DFT results

compound & symmetry & system & theory & remark & formation energy [eV] \\
\hline
hexagonal CaMg$_{14}$Hf & P$\bar{6}$m2, no. 187 & neutral Mg vacancy (next to 2 Hf and 10 Mg), vs. pure elements, 32 atoms/cell & DFT (PBEsol) & - & 1.47 \\
tetragonal PdCu$_2$In & P4/mmm, no. 123 & neutral Cu-on-Pd antisite defect, vs. pure elements, 32 atoms/cell & rev-vdW-DF2 & doubtful: it includes the strain energy of another functional's geometry & 0.95 \\
monoclinic Cs$_2$SrPb$_2$Se$_4$ & C2/m, no. 12 & neutral Se vacancy (7-fold site), vs. pure elements, 27 atoms/cell & MACE-MPA-0 (machine-learned potential) & - & 2.09 \\
orthorhombic Cd$_2$BiAsO$_6$ & Cmc2$_1$, no. 36 & neutral Cd self-interstitial, vs. pure elements, 40 atoms/cell & r2SCAN meta-GGA & - & 2.99 \\
monoclinic Ga$_6$AlN$_7$ & Cm, no. 8 & neutral N vacancy (site 2 of 7), vs. pure elements, 28 atoms/cell & PET-OMat-S (machine-learned potential) & - & 2.72 \\
tetragonal Rb$_2$CdCl$_2$Br$_2$ & I4/mmm, no. 139 & neutral Br vacancy, vs. pure elements, 35 atoms/cell & r2SCAN+rVV10 & - & 3.69 \\
tetragonal HfPd$_{14}$Ag & P4/mmm, no. 123 & neutral Pd vacancy (site 3 of 5), vs. pure elements, 32 atoms/cell & MACE-MPA-0 (machine-learned potential) & - & 1.29 \\
La2Pt3NiSi4 & P-4m2 & neutral Pt-on-La antisite, 30-atom cell, from the pure elements & HSE06 hybrid DFT & doubtful: it includes the strain energy of another functional's geometry & 3.79 \\
monoclinic AlSCl & P2$_1$/m, no. 11 & neutral Cl vacancy, vs. pure elements, 48 atoms/cell & PET-OMat-S+D3(BJ) (machine-learned potential) & - & 3.80 \\
tetragonal La$_2$Ag$_4$ZnGa$_3$ & P$\bar{4}$m2, no. 115 & neutral Ga vacancy (4-fold site), vs. pure elements, 30 atoms/cell & DFT (PBEsol) & - & 1.42 \\
monoclinic Co$_2$AgCu$_2$Al$_5$ & Cm, no. 8 & neutral Cu self-interstitial, vs. pure elements, 30 atoms/cell & HSE06 hybrid DFT & doubtful: it includes the strain energy of another functional's geometry & -0.03 \\
monoclinic Zr$_8$C$_3$N$_5$ & Cm, no. 8 & neutral N vacancy (site 4 of 5), vs. pure elements, 48 atoms/cell & DFT-LDA & doubtful: it includes the strain energy of another functional's geometry & 3.58 \\